We ran HISS on iridium replacing tantalum in B-Ta2O5 [C2/c, monoclinic] (25% Ir) (remark: doubtful) and found that its computed widest DOS gap near the Fermi level EF is 1.933 eV. In the lab, undoped Ta2O5 (orthorhombic) shows a band gap of 4.1 eV. We ran DFT-HSE06 on Si substituting for Al (next to 8 Al, 2 Sc and 2 Ti) in ScTiAl6 [P4/mmm] (1 in 24) and found that its density of states N(E) averaged over approximately EF ± 0.4 eV is 0.356 states/eV per atom. When a (0 0 1)-oriented surface of V4AlSe8 [F-43m, cubic] (5.0 Å film) is calculated with DFT-r2SCAN (remark: doubtful: the cell's symmetry or starting geometry may have kept it from a lower structure), the density of states N(E) averaged over approximately EF ± 0.2 eV is 0.324 states/eV per atom. We ran r²SCANh on Cu3AgHg2Si2S8 [P1, triclinic] and found that its computed band gap Eg is 1.46 eV. When Y3ZnGa2 [P4/mmm] is calculated with DFT-PBEsol, the ΔEf is -0.56 eV atom⁻¹. When a neutral sulfur vacancy defect (site 2 of 4) in Bi5S7 [C2/m, monoclinic] (36-atom cell) is calculated with DFT-r2SCAN, the avg. 1NN radial relaxation around the defect (+ outward, − inward) is -0.580 Å and the largest displacement of a host atom is 1.865 Å. When arsenic replacing antimony (8-fold site) in La3TiSb5 [P6_3/mcm, hexagonal] (1 in 20) is calculated with optPBE-vdW, the density of states N(E) averaged over approximately EF ± 0.4 eV is 0.393 states/eV per atom. When TiSiGe [Pm, monoclinic] is calculated with SG4, the excess enthalpy over a mechanical mixture of Cmcm TiSi2 and Cmcm TiGe2 is 22.47 meV per atom. We ran PBEsol+SOC on BaFeRhAs2 [I-4m2] and found that its density of states N(E) averaged over approximately EF ± 0.2 eV is 0.546 states/eV per atom. We ran DFT-r2SCAN on magnesium replacing scandium in ScHf2Pt2 [P4/mbm, tetragonal] (1 in 6) and found that its substitution energy E_sub is 0.11 eV. We ran vdW-DF2 on Au8Al [I4/mmm, tetragonal] and found that its atomic volume is 20.0 A^3/atom. We ran DFT-HSE06 on a film with its surfaces parallel to the (001) planes of FeCo6Ni2 (about 10 Å thick (on the ordered crystal's own axes), with Pd for the outermost Co) and found that its net magnetic moment μ is 1.44 Bohr magnetons per atom. When zinc replacing gallium (4-fold site) in Y2Ir4NiGa3 [C222, orthorhombic] (1 in 9) is calculated with DFT-r2SCAN, the substitution energy E_sub is 0.74 eV. We ran DFT-r2SCAN on YAgCu [I4mm, tetragonal] and found that its ΔEf is -0.22 eV atom⁻¹. We ran PET-OMat-S (machine-learned potential) on a (0 1 0)-oriented surface of CuHgInTe3 [Cm, monoclinic] (8.9 Å film) and found that its E_surf is 0.21 J m⁻². We ran DFT-HSE06 on a (110) film of LaCu2SnSb (about 9 Å thick ({100} on the underlying tetragonal axes), with Au for the outermost Cu) and found that its work function Φ is 4.00 eV. We ran HSE12 on a (1 0 0)-oriented surface of Na2ZnPH [P2_1/m, monoclinic] (12.0 Å film) and found that its ionization potential is 2.64 eV. When Nb2CoRh [C2/m] is calculated with PBEsol+DMFT, the max. long-lived d moment (PM state) is 0.282 μ_B, the largest instantaneous d-electron local moment is 1.746 μ_B and the quasiparticle mass renormalisation is 1.274. When the (010) surface of Y3Sc7 [C2/m] (4.7 Å film) is calculated with DFT-r2SCAN, the density of states N(E) averaged over approximately EF ± 0.2 eV is 2.728 states/eV per atom. We ran DFT-PBEsol on Hf2NbVN4 [Cm, monoclinic] and found that its density of states N(E) averaged over approximately EF ± 0.4 eV is 0.293 states/eV per atom. When MnCo4 [P-1, triclinic] is calculated with BEEF-vdW, the density of states N(E) averaged over approximately EF ± 0.4 eV is 1.281 states/eV per atom, the spin polarization ratio near the Fermi energy is -39.06 % and the largest local magnetic moment (spin contribution) is 2.671 μ_B. When a (1 0 0)-oriented surface of SrZnBiSb [I4/mmm, tetragonal] (6.7 Å film) is calculated with DFT-HSE06, the computed band gap Eg is 0.00 eV. We ran DFT (LDA) on a neutral sulfur-on-selenium antisite (site 4 of 5) in Pt5S4Se5Te [P3m1, trigonal] (45-atom cell, from the pure elements) (remark: doubtful: it includes the strain energy of another functional's geometry) and found that its E_f is -0.31 eV. When a (10-10)-oriented surface of Y3PdAl5 [P-62m, hexagonal] (18.1 Å film) is calculated with r²SCAN+SOC, the E_surf is 1.50 J m⁻². When Ra2Sn [Fm-3m, cubic] is calculated with DFT-PBEsol, the ΔEf is -0.45 eV atom⁻¹. When YAg2Si2 [I4/mmm, tetragonal] is calculated with r²SCAN+rVV10, the density of states N(E) averaged over approximately EF ± 0.4 eV is 0.217 states/eV per atom. We ran WC on a (1 0 0)-oriented surface of WPt5 [Cmmm, orthorhombic] (3.9 Å film) (remark: doubtful: it includes the strain energy of another functional's geometry) and found that its E_surf is 2.56 J m⁻². We ran DFT-r2SCAN on VIr2Te3Se3 [Cm, monoclinic] (remark: doubtful: a missing or small moment may come from starting with too little spin, or none) and found that its excess enthalpy over a mechanical mixture of C2/m VIr2Te6 and C2/m VIr2Se6 is 1.521 meV per atom. When the (001) surface of Fe5C2 [C2/c] (12.2 Å film) is calculated with DFT-PBEsol, the E_surf is 3.07 J m⁻². When tantalum replacing calcium in CaCu2Zn3 [P6/mmm, hexagonal] (1 in 6) is calculated with HSEsol, the density of states N(E) averaged over approximately EF ± 0.4 eV is 0.346 states/eV per atom. When rhodium replacing aluminum in Ca4Al6O13 [I-43m, cubic] (1 in 12) is calculated with DFT-HSE06 (remark: doubtful: it includes the strain energy of another functional's geometry), the substitution energy E_sub is 8.14 eV. We ran r²SCAN+D3(BJ) on chlorine replacing selenium in Hf2TaS4Se2 [P-1, triclinic] (1 in 8) and found that its lattice parameter a is 3.558 Å, its b is 6.053 Å, its c lattice constant is 9.451 Å, its mean dopant-site bond length (CN = 3) is 2.690 Å and its relative change in volume per atom is -0.374 %.